First-principles data

Compound	Symmetry	Method	Result
Pt3NiCr	#63	r²SCAN	mean Cr Bader volume 9.3 Å³; mean Ni Bader volume 10.3 Å³; mean Pt Bader volume 16.8 Å³
Hf3TiN	C2/m	r²SCAN	mean Hf Bader volume 20.8 Å³; mean Ti Bader volume 14.4 Å³; mean N Bader volume 11.4 Å³
lanthanum aluminate	#2	r²SCAN	mean La Bader volume 18.7 Å³; mean Al Bader volume 3.5 Å³; mean O Bader volume 15.7 Å³
OsAgBa2O6	#87	r²SCAN	mean Ag Bader volume 16.2 Å³; mean Ba Bader volume 22.8 Å³; mean Os Bader volume 9.3 Å³; mean O Bader volume 12.9 Å³